## N segregated at the Σ9 (221)[1-10] symmetric tilt grain boundary in fcc Cu, one solute atom per 0.77 nm²
r2SCAN results
remark: this method missed its lab check
min E_seg vs. interstitial solute in bulk Cu (E_seg < 0: segregation favored): -0.58 eV